Mo(N(CH3)2) adsorbed on Mo(110) precovered with 10.7 O per nm², 1.12 nm² cell
functional: RPBE//rev-vdW-DF2
remark: the same calculation in rev-vdW-DF2 missed its lab check on clean surfaces; the layer rearranges into a higher form than its reference, and a lower one may exist; the layer has a lower arrangement that the search missed
formation energy referenced to solid Mo and gas-phase CH4, NH3 and H2: 3.45 eV
change in adsorption energy relative to the clean surface (positive = weaker binding): 0.57 eV

AlH2(N(CH3)3)/Cu(111)
functional: optB88-vdW//rev-vdW-DF2
remark: the same calculation in rev-vdW-DF2 missed its lab check; some starts fell apart, so it may be short-lived
formation energy referenced to solid Al and gas-phase CH4, NH3 and H2: 0.94 eV

CHCHC–ScSi(010) adsorption system (scandium/silicon surface termination, Miller indices in the c < a < b setting)
functional: RPBE//rev-vdW-DF2
remark: the same calculation in rev-vdW-DF2 missed its lab check
formation energy relative to CH4(g) and H2(g): 4.30 eV

CH3CH2CH2CH adsorbed on Si-terminated ZrSi2(021) (axes c < a < b)
functional: optB88-vdW//rev-vdW-DF2
remark: the same calculation in rev-vdW-DF2 missed its lab check
formation energy relative to CH4(g) and H2(g): 2.22 eV

CH3CH(C)NC(CH3)N_ads on cobalt (0001)
functional: RPBE//rev-vdW-DF2
remark: the same calculation in rev-vdW-DF2 missed its lab check
formation energy (gas-phase references: CH4, NH3, H2): 7.31 eV

CCHC_ads on rhodium (211)
functional: optB88-vdW//rev-vdW-DF2
remark: the same calculation in rev-vdW-DF2 missed its lab check
formation energy relative to CH4(g) and H2(g): 3.48 eV

Ti(NH)F2* on N/Ti-terminated TiN(100)
functional: optB88-vdW//rev-vdW-DF2
remark: the same calculation in rev-vdW-DF2 missed its lab check
formation energy referenced to solid Ti and gas-phase HF, NH3 and H2: -5.22 eV

oxygen interstitial (O_i) in amorphous InGaZnO4, at a site where it rests at charge 0 as a peroxide ion, with O bonded to Ga at 1.94 Å, In at 2.21 Å, and O bonded to In at 2.10 Å, Zn at 2.17 Å, Fermi level at the conduction band minimum, against ½O2
functional: DD-PBE0
remark: a learned potential made the glass; not checked against measurements, and a related check on crystals missed; a single hole may be bound too weakly; one site in one model
E_form, charge state -1: -0.30 eV

CNH on Al/Ni-terminated NiAl(110) with 6.4 preadsorbed CN per nm², lateral cell area: 0.94 nm²
functional: optB88-vdW//rev-vdW-DF2
remark: the same calculation in rev-vdW-DF2 missed its lab check on clean surfaces; the layer rearranges into a higher form than its reference, and a lower one may exist
formation energy (gas-phase references: CH4, NH3, H2): 2.64 eV
change in adsorption energy relative to the clean surface (positive = weaker binding): 0.64 eV

amorphous indium zinc oxide (In:Zn = 1:5 in atomic ratio) with interstitial fluorine, site-averaged, EF at the CBM, relative to ½F2
functional: HSE06 (relaxed in HSE06)
remark: a learned potential made the glass; not checked against measurements
E_form, charge state -1: -3.06 eV

CH2CHCCH2O_ads on ruthenium (10-15)
functional: optB88-vdW//rev-vdW-DF2
remark: the same calculation in rev-vdW-DF2 missed its lab check
formation energy (gas-phase references: CH4, H2O, H2): 2.68 eV

Ta((CH3)3CN)(CH3NCH2)(N(CH3)2)2 adsorbed on Al-terminated Al3Ta(110)
functional: RPBE//rev-vdW-DF2
remark: the same calculation in rev-vdW-DF2 missed its lab check
formation energy referenced to solid Ta and gas-phase CH4, NH3 and H2: 10.24 eV

interstitial O in amorphous In-Ga-Zn oxide (In:Ga:Zn = 4:1:1), at a site where it rests at charge 0 as a peroxide ion, with O bonded to In at 2.15 Å, In at 2.37 Å, and O bonded to In at 2.15 Å, In at 2.28 Å, In at 2.38 Å, Fermi level at the conduction band minimum, against ½O2
functional: HSE
remark: a learned potential made the glass; not checked against measurements, and a related check on crystals missed; one site in one model
E_form, charge state 0: 0.83 eV
E_form, charge state -2: -0.01 eV

H interstitial at the a-SiO2/a-InGaZnO4 interface, structural model 2, distance to interface 2 = 0.4 Å, in a-SiO2, CN(O) = 1 at q = +1, CN(Zn) = 1 at q = -1, EF - E_VBM(a-InGaZnO4) = 0, μ referenced to H2 molecules
functional: r²SCAN
remark: one site in one model; its depth differs with its charge; not checked against measurements
E_form(q = +1): -2.49 eV
E_form(q = -1): 2.45 eV

H adatom on Al/Ir-terminated IrAl(110)
functional: optB88-vdW//rev-vdW-DF2
remark: the same calculation in rev-vdW-DF2 missed its lab check
formation energy referenced to gas-phase H2: -0.57 eV

F interstitial in 5:1:6 (In:Ga:Zn) amorphous In-Ga-Zn oxide, at a site where it rests at charge -1 as a fluoride ion, with F bonded to Ga at 2.02 Å, In at 2.32 Å, Zn at 2.46 Å, Fermi level at the conduction band minimum, against ½F2
functional: HISS
remark: a learned potential made the glass; not checked against measurements; one site in one model; includes a lasting rearrangement of the glass
E_form, charge state -1: -3.72 eV

atomic H adsorbed on Al-terminated θ-CuAl2(001) precovered with 15.7 Al per nm², 1.46 nm² cell
functional: r2SCAN+rVV10//rev-vdW-DF2
remark: the same calculation in rev-vdW-DF2 missed its lab check on clean surfaces
formation energy referenced to gas-phase H2: -0.13 eV
change in adsorption energy relative to the clean surface (positive = weaker binding): -0.06 eV

substitutional F at the O site in a-InGaZnO with In:Ga:Zn = 3:2:1, original site bonds O–Ga 1.82 Å, O–Zn 1.88 Å, O–In 2.14 Å, EF = E_CBM, chemical potentials from ½F2 and ½O2
functional: HSE
remark: a learned potential made the glass; not checked against measurements; one site in one model
E_form, charge state +1: -0.95 eV
E_form, charge state -1: 0.79 eV

Rh(PF3) adsorbed on Al/Rh-terminated RhAl(110)
functional: r2SCAN+rVV10//rev-vdW-DF2
remark: the same calculation in rev-vdW-DF2 missed its lab check
formation energy referenced to solid Rh and gas-phase HF, PH3 and H2: -2.46 eV

F on O's site in amorphous In-Ga-Zn oxide (In:Ga:Zn = 2:1:2), at an O site originally bonded to Zn at 2.01 Å, In at 2.08 Å, In at 2.19 Å, In at 2.24 Å, Fermi level at the conduction band minimum, against ½F2 and ½O2
functional: HISS
remark: a learned potential made the glass; not checked against measurements; one site in one model
E_form, charge state +1: -0.22 eV

Al(CH3CH(CH3)O)(N(CH3)2) adsorbed on Al-terminated Al3Ti(110)
functional: optB88-vdW//rev-vdW-DF2
remark: the same calculation in rev-vdW-DF2 missed its lab check
ΔE_form, energy zero set by solid Al and CH4, H2O, NH3 and H2 gases: 0.59 eV

CH3N(C)CH2C(CH2)O_ads on nickel (111)
functional: r2SCAN+rVV10//rev-vdW-DF2
remark: the same calculation in rev-vdW-DF2 missed its lab check
E_form using CH4, NH3, H2O and H2 gases as references: 5.47 eV

SiN* on Ni/Si-terminated NiSi(111)
functional: optB88-vdW//rev-vdW-DF2
remark: the same calculation in rev-vdW-DF2 missed its lab check
formation energy (gas-phase references: NH3, SiH4, H2): -0.15 eV

molecular O2 at an interstitial site in a-In-Zn-O (In:Zn atomic ratio 5:1), EF = E_CBM, with respect to O2(g), site bordering a void, geometry at charge 0: spin-triplet O2, both O atoms without metal bonds
functional: r²SCAN
remark: a learned potential made the glass; not checked against measurements, and a related check on crystals missed; without dispersion; one site in one model; in a larger cell the conduction band may take its electrons
E_form, charge state -1: 0.44 eV